Simulation summary

At the r2SCAN meta-GGA level, one additional Cl atom incorporated in an amorphous W₄N matrix (in one cell, at the most stable site, with nearby atoms W 2.39, W 2.43, W 2.53, W 2.54, W 2.55, W 2.61, W 2.95 Å away) (remark: a most stable site has a host atom moved to another place, and a lower one may have been missed; a learned potential made the glass) shows a Cl vibrational frequency (frozen host, lowest of three modes) of 270 cm-1, a Cl vibrational frequency (host atoms fixed, middle of three modes) of 315 cm-1 and a highest of the three local vibrational mode (LVM) frequencies of Cl in the frozen host of 345 cm-1.